First-principles data

r²SCAN+U+rVV10 run on Cu2VO3(AsO4) in P-1 finished: net moment = 0.0 μB per atom